DFT results

NaPaBr4 (space group C2/m) by r2SCAN+rVV10 shifted to the HSE06 gap => refractive index in the long-wavelength limit 2.16, ion-clamped dielectric constant 4.67, RI at 589 nm 1.81, static electronic birefringence 0.593, optical birefringence at 589 nm 0.555, direct absorption onset at α = 1 μm⁻¹ 1.12 eV
Ca3ZnN (space group Pm-3m) by DFT (r2SCAN) => G-modulus 42.7 GPa, modulus of elasticity in tension 100 GPa, negative ratio of transverse to axial strain 0.17, theoretical density 2.87 g/cm3, bulk modulus of elasticity 51.3 GPa, A^U 0.00